Li2AlIrO4 (P2/m, monoclinic), -1% biaxial strain in the (100) plane; r²SCAN; maximum distance from O to its first-shell neighbors: 2.267 Å; strain perpendicular to the (100) plane: 0.565 %
PtSeSO8 (Cm), -1.6% biaxial strain in the (010) plane; r²SCAN+D3(BJ); maximum distance from O to its first-shell neighbors: 1.717 Å
Ba3MoO6 (C2/m), -0.75% biaxial strain in the (001) plane; r²SCAN; maximum distance from O to its first-shell neighbors: 1.931 Å; strain perpendicular to the (001) plane: 0.888 %
SiO2 (Ibam, orthorhombic), -2.4% uniaxial strain along [100]; r²SCAN; maximum distance from O to its first-shell neighbors: 1.624 Å; mean transverse strain ε_trans: -0.089 %
N2O (Pnma), at 2 GPa; HSE06+D3; maximum distance from O to its first-shell neighbors: 1.186 Å; relative change in volume ΔV/V0: -15.98 %
baddeleyite-type TiO2 (P2_1/c, monoclinic), +3% biaxial strain in the (001) plane; GGA-PBEsol (remark: doubtful); maximum distance from O to its first-shell neighbors: 2.361 Å
ordered Mg0.75Zn0.25O (C2/m, monoclinic), +0.8% biaxial strain in the (010) plane; r²SCAN; maximum distance from O to its first-shell neighbors: 2.146 Å; strain perpendicular to the (010) plane: -0.400 %
Rh2O3(II)-type Ga2O3, +2% uniaxial strain along [001]; HSE; maximum distance from O to its first-shell neighbors: 2.100 Å; mean transverse strain ε_trans: -0.536 %
brownmillerite Sr2In2O5 (Ima2), -0.8% uniaxial strain along [100]; r²SCAN; maximum distance from O to its first-shell neighbors: 2.648 Å; mean transverse strain ε_trans: 0.261 %
Mg2GeO4 (Imma, orthorhombic), at 4 GPa; r²SCAN; maximum distance from O to its first-shell neighbors: 2.030 Å; relative change in volume ΔV/V0: -2.345 %
anticotunnite Li2O, +0.8% uniaxial strain along [100]; HSE; maximum distance from O to its first-shell neighbors: 2.078 Å; mean transverse strain ε_trans: -0.184 %
YWO4 (Cmmm, orthorhombic), -1% biaxial strain in the (001) plane; r²SCAN; maximum distance from O to its first-shell neighbors: 2.379 Å; strain perpendicular to the (001) plane: 0.788 %
MoTlOCl4 (C2, monoclinic), -1.5% biaxial strain in the (100) plane; r²SCAN+rVV10; maximum distance from O to its first-shell neighbors: 1.694 Å; strain perpendicular to the (100) plane: 1.656 %
ZrGeO4 (Cmmm, orthorhombic), +0.75% biaxial strain in the (001) plane; HSE; maximum distance from O to its first-shell neighbors: 2.134 Å; strain perpendicular to the (001) plane: -0.479 %
In2O3 (Pbcn, orthorhombic); r²SCAN; maximum distance from O to its first-shell neighbors: 2.298 Å
ordered Sn0.5Si0.5O2 (Cmmm, orthorhombic), +2% uniaxial strain along [001]; r²SCAN; maximum distance from O to its first-shell neighbors: 2.279 Å; mean transverse strain ε_trans: -0.586 %